First-principles data

| Crystal | Symmetry | System | Theory | Result |
|---|---|---|---|---|
| Pt₂MoNb | Pmm2 | - | MACE-MPA-0 (machine-learned potential) | wavenumber of the lowest-lying optical phonon at the Brillouin zone centre (negative if imaginary) 80.13 cm⁻¹ |
| ordered CaZr₀.₅Ti₀.₅O₃ | P4mm | - | GGA-PBEsol | wavenumber of the lowest-lying optical phonon at the Brillouin zone centre (negative if imaginary) 92.92 cm⁻¹; average electronic part of the relative permittivity 4.633; mean long-wavelength refractive index 2.152; ne − no -0.089 |
| ZrGe₅N₈ | R3̄m | - | PET-OMat-S+D3(BJ) (machine-learned potential) | wavenumber of the lowest-lying optical phonon at the Brillouin zone centre (negative if imaginary) 84.60 cm⁻¹ |
| MnFe3B4 | Pm | - | MACE-MPA-0 (machine-learned potential) | wavenumber of the lowest-lying optical phonon at the Brillouin zone centre (negative if imaginary) 172.1 cm⁻¹ |
| NbTa₆C₇ | Immm | - | PET-OMat-S (machine-learned potential) | wavenumber of the lowest-lying optical phonon at the Brillouin zone centre (negative if imaginary) 82.43 cm⁻¹ |
| Hf₂PbCaO₆ | Amm2 | - | MACE-MPA-0 (machine-learned potential) | wavenumber of the lowest-lying optical phonon at the Brillouin zone centre (negative if imaginary) -30.40 cm⁻¹ |
| InTe | - | sheet | GGA-PBE | wavenumber of the lowest-lying optical phonon at the Brillouin zone centre (negative if imaginary) 28.92 cm⁻¹ |
| rutile-type zirconium dioxide | - | (001) in-plane biaxial strain of +3.6% | GGA-PBEsol | wavenumber of the lowest-lying optical phonon at the Brillouin zone centre (negative if imaginary) 120.7 cm⁻¹ |
| cadmium(II) iodide (CdI₂) | - | isolated sheet, in-plane εxx = εyy = -1.5% | PBEsol+D3 | wavenumber of the lowest-lying optical phonon at the Brillouin zone centre (negative if imaginary) 58.06 cm⁻¹ |
| wurtzite zinc(II) selenide | - | (0001) in-plane biaxial strain of +1% | PET-MAD-S 1.6 (machine-learned potential) | wavenumber of the lowest-lying optical phonon at the Brillouin zone centre (negative if imaginary) 54.71 cm⁻¹ |
| LiPF6 | R-3 | - | GGA-PBEsol | wavenumber of the lowest-lying optical phonon at the Brillouin zone centre (negative if imaginary) 82.38 cm⁻¹; average electronic part of the relative permittivity 1.923; mean long-wavelength refractive index 1.387; ne − no 0.001 |
| TiSi2O6 | C2 | - | GGA-PBEsol | wavenumber of the lowest-lying optical phonon at the Brillouin zone centre (negative if imaginary) 75.18 cm⁻¹; average electronic part of the relative permittivity 2.885 |
| AuCuBr₂ | R3̄m | - | PET-OMat-S (machine-learned potential) | wavenumber of the lowest-lying optical phonon at the Brillouin zone centre (negative if imaginary) -54.33 cm⁻¹ |
| tetragonal WSi2 | I4/mmm | - | r²SCAN | wavenumber of the lowest-lying optical phonon at the Brillouin zone centre (negative if imaginary) 265.2 cm⁻¹ |
| ordered InGa₀.₅Al₀.₅S₃ | P6̄m2 | - | r²SCAN | wavenumber of the lowest-lying optical phonon at the Brillouin zone centre (negative if imaginary) -110.4 cm⁻¹ |
| Cd₂AgAu | Fm3̄m | - | MACE-MPA-0 (machine-learned potential) | wavenumber of the lowest-lying optical phonon at the Brillouin zone centre (negative if imaginary) 74.29 cm⁻¹ |